First-principles data

hydrogen-covered silicon (110), band of the Si-H stretch of SiH bonded to three Si (2 modes per cell) at the reacting site before the step H* + H* → H2(g) (at two bonded surface atoms (Si-H and Si-H)), simulation cell of 1.3 nm² by rev-vdW-DF2 -> harmonic band position averaged over modes with intensities as weights 2070 cm⁻¹
α-cristobalite SiO2(101) with 4.9 single silanols per nm², band of the Si-O stretch of O bonded to Hf and Si (mixed with the Hf-O stretch of O bonded to Hf and Si; one mode per cell) at the reacting site after the step Hf-O-H* + HfCl4 → Hf-O-HfCl3* + HCl (earlier: HfCl4 binds at O-H and loses Cl as HCl, then H2O replaces the grafted group's Cl with OH, releasing HCl (three times)), 1.6 nm² cell by r2SCAN+rVV10 (remark: such values missed their lab check in r2SCAN+rVV10; the product may have lower forms) -> harmonic wavenumber 1029 cm⁻¹, harmonic freq. (deuterated, H → D) 1032 cm⁻¹
β-Si3N4(0001) with 6.0 NH2 and 6.0 NH per nm², band of the antisymmetric Si-N stretch of NH bonded to two Si (one mode per cell) at the reacting site before the step N-H* + Hf(NMe2)4 → N-Hf(NMe2)3* + HNMe2, 1.5 nm² cell by GGA-PBEsol (remark: such values missed their lab check in r2SCAN+rVV10; less sure, as it couples to atoms that were held) -> harmonic wavenumber 930 cm⁻¹